DFT results

According to PBEsol, a tetragonal ordered Mg<sub>0.6</sub>Zn<sub>0.4</sub>O(110) slab [I4/mmm] (4.2 Å slab) has an average nearest-neighbor distance of 2.098 angstrom, a film thickness (nucleus to nucleus) of 2.232 angstrom and a shortest nearest-neighbor distance of 2.095 angstrom.
According to PBE, an orthorhombic ZrTa<sub>2</sub>C<sub>3</sub>(001) slab [Immm] (14.5 Å slab) has an average nearest-neighbor distance of 2.225 angstrom, a film thickness (nucleus to nucleus) of 12.95 angstrom and a shortest nearest-neighbor distance of 2.118 angstrom.
According to PBE+D3(BJ), an isolated sheet of monoclinic HfSnSe<sub>3</sub>Te [Cm] (2 ML) has an average nearest-neighbor distance of 2.719 angstrom, a thickness between the outermost atoms of 9.800 angstrom and a mean interlayer spacing ⟨d⟩ of 6.316 angstrom.
According to PBE, a rhombohedral InGaPSb(11-20) slab [R3m] (8.6 Å slab) has an average nearest-neighbor distance of 2.534 angstrom, a film thickness (nucleus to nucleus) of 7.735 angstrom and a shortest nearest-neighbor distance of 2.398 angstrom.
At the PBE level, an antifluorite Li<sub>2</sub>O(110) slab (13.1 Å slab) shows an average nearest-neighbor distance of 1.971 angstrom, a film thickness (nucleus to nucleus) of 11.40 angstrom and a shortest nearest-neighbor distance of 1.927 angstrom.
At the r2SCAN level, an orthorhombic ThPd(001) slab [Pnma] (11.6 Å slab) shows an average nearest-neighbor distance of 2.905 angstrom, a film thickness (nucleus to nucleus) of 10.29 angstrom and a shortest nearest-neighbor distance of 2.846 angstrom.
According to PBEsol, a trigonal Sn<sub>3</sub>SeTe<sub>2</sub>(10-10) slab [P-3m1] (7.6 Å slab) has an average nearest-neighbor distance of 2.873 angstrom, a film thickness (nucleus to nucleus) of 7.105 angstrom and a shortest nearest-neighbor distance of 2.776 angstrom.
According to PBE, an orthorhombic ordered Sn<sub>0.5</sub>Ge<sub>0.5</sub>O<sub>2</sub>(100) slab [Pmn2<sub>1</sub>] (6.2 Å slab) has an average nearest-neighbor distance of 1.857 angstrom, a film thickness (nucleus to nucleus) of 6.161 angstrom and a shortest nearest-neighbor distance of 1.765 angstrom.
At the PBEsol level, the (010) surface of Mg2SiO4 [Pbam] (13.2 Å film) shows an average nearest-neighbor distance of 1.849 angstrom, a film thickness (nucleus to nucleus) of 11.98 angstrom and a shortest nearest-neighbor distance of 1.721 angstrom.
At the LDA level, the (110) surface of TiAu4 [I4/m] (13.6 Å film) shows an average nearest-neighbor distance of 2.744 angstrom, a film thickness (nucleus to nucleus) of 12.49 angstrom and a shortest nearest-neighbor distance of 2.673 angstrom.
According to rev-vdW-DF2, an isolated sheet of rhombohedral SnSb<sub>2</sub>Te<sub>4</sub> [R-3m] (1L) has an average nearest-neighbor distance of 3.073 angstrom, a thickness between the outermost atoms of 11.17 angstrom and a length of lattice vector a of 4.335 angstrom.
At the PBE+D3(BJ) level, an isolated sheet of orthorhombic WS<sub>2</sub> [Pmn2<sub>1</sub>] (2 ML) shows an average nearest-neighbor distance of 2.417 angstrom, a thickness between the outermost atoms of 9.356 angstrom and a mean interlayer spacing ⟨d⟩ of 5.886 angstrom.
According to PBE, an orthorhombic LuRuB<sub>4</sub>(010) slab [Pbam] (17.1 Å slab) has an average nearest-neighbor distance of 1.956 angstrom, a film thickness (nucleus to nucleus) of 15.58 angstrom and a shortest nearest-neighbor distance of 1.710 angstrom.
According to r2SCAN, a zinc-blende GaSb(110) slab [F-43m] (10.8 Å slab) has an average nearest-neighbor distance of 2.642 angstrom, a film thickness (nucleus to nucleus) of 9.195 angstrom and a shortest nearest-neighbor distance of 2.622 angstrom.
According to PBE, a hexagonal ZrTiInN(11-20) slab [P-6m2] (4.8 Å slab) has an average nearest-neighbor distance of 2.286 angstrom, a film thickness (nucleus to nucleus) of 3.437 angstrom and a shortest nearest-neighbor distance of 1.943 angstrom.
According to PBE, a tetragonal CaMnSi(100) slab [P4/nmm] (5.9 Å slab) has an average nearest-neighbor distance of 2.564 angstrom, a film thickness (nucleus to nucleus) of 4.508 angstrom and a shortest nearest-neighbor distance of 2.323 angstrom.
According to r2SCAN, the (11-20) surface of CsLiS [P63/mmc] (4.3 Å film) has an average nearest-neighbor distance of 2.603 angstrom, a film thickness (nucleus to nucleus) of 2.944 angstrom and a shortest nearest-neighbor distance of 2.171 angstrom.
At the PBE level, a trigonal Rb<sub>2</sub>PdC<sub>2</sub>(11-20) slab [P-3m1] (8.2 Å slab) shows an average nearest-neighbor distance of 2.105 angstrom, a film thickness (nucleus to nucleus) of 5.433 angstrom and a shortest nearest-neighbor distance of 1.272 angstrom.
At the PBE level, a cubic InBi(110) slab [F-43m] (9.7 Å slab) shows an average nearest-neighbor distance of 2.949 angstrom, a film thickness (nucleus to nucleus) of 7.936 angstrom and a shortest nearest-neighbor distance of 2.940 angstrom.
At the PBE+D3(BJ) level, an isolated sheet of 2H beta-GaSe (2 ML) shows an average nearest-neighbor distance of 2.462 angstrom, a thickness between the outermost atoms of 12.80 angstrom and a mean interlayer spacing ⟨d⟩ of 7.986 angstrom.
At the rVV10 level, an isolated sheet of monoclinic ordered GeS<sub>0.5</sub>Se<sub>0.5</sub> [P2<sub>1</sub>/m] (2 ML) shows an average nearest-neighbor distance of 2.508 angstrom, a thickness between the outermost atoms of 8.312 angstrom and a mean interlayer spacing ⟨d⟩ of 5.622 angstrom.
At the PBEsol level, an orthorhombic Y<sub>2</sub>Ni<sub>2</sub>Al(100) slab [Immm] (8.3 Å slab) shows an average nearest-neighbor distance of 2.563 angstrom, a film thickness (nucleus to nucleus) of 6.243 angstrom and a shortest nearest-neighbor distance of 2.376 angstrom.
According to PBE, the (010) surface of orthorhombic NiGe [Pnma] (7.0 Å film) has an average nearest-neighbor distance of 2.348 angstrom, a film thickness (nucleus to nucleus) of 5.251 angstrom and a shortest nearest-neighbor distance of 2.334 angstrom.
At the PBEsol level, a cubic AuAgZn<sub>2</sub>(110) slab [Fm-3m] (4.4 Å slab) shows an average nearest-neighbor distance of 2.681 angstrom, a film thickness (nucleus to nucleus) of 2.473 angstrom and a shortest nearest-neighbor distance of 2.656 angstrom.
According to PBE, the (110) surface of B2 ScRu [Pm-3m] (4.5 Å film) has an average nearest-neighbor distance of 2.644 angstrom, a film thickness (nucleus to nucleus) of 2.289 angstrom and a shortest nearest-neighbor distance of 2.644 angstrom.
At the PBEsol level, a CsCl-type CsI(110) slab [Pm-3m] (12.7 Å slab) shows an average nearest-neighbor distance of 3.864 angstrom, a film thickness (nucleus to nucleus) of 9.561 angstrom and a shortest nearest-neighbor distance of 3.845 angstrom.
According to PBEsol, an orthorhombic CdHg<sub>2</sub>Te<sub>3</sub>(010) slab [Imm2] (20.7 Å slab) has an average nearest-neighbor distance of 2.793 angstrom, a film thickness (nucleus to nucleus) of 18.84 angstrom and a shortest nearest-neighbor distance of 2.762 angstrom.
According to PBEsol, a slab model of the (10-10) surface of SnCu (thickness ~11 Å, Ti replacing the outermost Sn atoms) has an average nearest-neighbor distance of 2.508 angstrom, a thickness between the outermost atoms of 7.214 angstrom and a shortest interatomic distance between a substituted site and the remainder of the film of 2.517 angstrom.
According to PBE, a tetragonal WSi<sub>2</sub>(110) slab [I4/mmm] (11.4 Å slab) has an average nearest-neighbor distance of 2.551 angstrom, a film thickness (nucleus to nucleus) of 9.233 angstrom and a shortest nearest-neighbor distance of 2.511 angstrom.
At the r2SCAN level, a rhombohedral Zr<sub>3</sub>C<sub>2</sub>(0001) slab [R-3c] (8.0 Å slab) shows an average nearest-neighbor distance of 2.256 angstrom, a film thickness (nucleus to nucleus) of 5.151 angstrom and a shortest nearest-neighbor distance of 2.218 angstrom.
According to PBEsol, a monoclinic HfMoAs<sub>4</sub>(010) slab [Cm] (10.1 Å slab) has an average nearest-neighbor distance of 2.551 angstrom, a film thickness (nucleus to nucleus) of 8.626 angstrom and a shortest nearest-neighbor distance of 2.447 angstrom.
At the PBE level, a rock-salt LaP(001) slab [Fm-3m] (15.1 Å slab) shows an average nearest-neighbor distance of 2.967 angstrom, a film thickness (nucleus to nucleus) of 12.00 angstrom and a shortest nearest-neighbor distance of 2.929 angstrom.